Calculated properties

Within rVV10, ClF3Pt2Te2 (P1, triclinic) (remark: doubtful) is found to have a hole mass (harmonic mean over directions) of 1.736 m_e.